Y4SeS5 (space group Immm) was studied in r2SCAN+rVV10, where its mean atomic volume equals 24.5 Å³ per atom.
Rh5 Ti4 Y1 (space group P4/mmm) was studied in r2SCAN, where its ⟨q_Bader⟩(Y) equals 1.51 e, its ⟨q_Bader⟩(Ti) equals 1.48 e and its ⟨q_Bader⟩(Rh) equals -1.49 e.
Within r2SCAN, La2Rh3ZnSb4 (space group P-4m2) is found to have a Zn quadrupolar coupling magnitude of 6.70 MHz and a highest Zn NQR frequency of 2.01 MHz.
calcium lanthanum sulfide (space group Pnma) was studied in r2SCAN+rVV10, where its dNN(La–S) equals 2.83 Å and its dNN(Ca–S) equals 2.91 Å.
Mg1 O4 V2 (space group Cm) was studied in r2SCAN+U, where its K/μ equals 2.63, its P-wave velocity VP equals 8.01 km/s, its transverse sound velocity equals 4.03 km/s, its vm equals 4.52 km/s, its Debye temp. equals 611 K and its amorphous limit of the lattice thermal conductivity equals 1.8 W/mK.
Within HSE06, Ag5SbS4Cl2 (space group Amm2) is found to have a calculated Eg^dir of 1.81 eV, a calculated Eg (with SOC) of 1.79 eV and a calculated smallest direct gap including spin–orbit coupling (SOC) of 1.79 eV.
Cd1 H1 I1 S1 (space group Pmn21) was studied in r2SCAN+rVV10, where its ΔHf equals -0.52 eV atom⁻¹.
C1 N3 O2 Y6 (space group C2/m) was studied in r2SCAN, where its elastic constant C46 equals 4.3 GPa.